DFT results

AlVC2 (P3m1), with +2% equibiaxial strain parallel to (0001) in the ordered crystal's frame; DFT-PBEsol; electronic density of states near the Fermi level (within about 0.4 eV): 0.356 states/eV per atom
strontium disilicide (SrSi2) (P4132), (001)-oriented surface, film thickness 8.1 Å; DFT-PBEsol; work function φ: 3.6 eV
LiTi2O4 (Imm2), substitutional N on the O site (NO) (site 3 of 4), on 1 of 20 sublattice sites; DFT-r2SCAN; a: 3.802 Å; length of lattice vector b: 4.048 Å; lattice parameter c: 9.092 Å; doped-site bond distance d_avg, averaged over the 5 nearest neighbours: 1.980 Å; per-atom volume change ΔV/V0: 0.984 %
ScZnAlO4 (R3m), substitutional Ti on the Sc site (TiSc), on 1 of 4 sublattice sites; DFT (LDA); total spin moment ms of the cell: 0.968 μB; maximum site-projected spin moment: 0.715 μB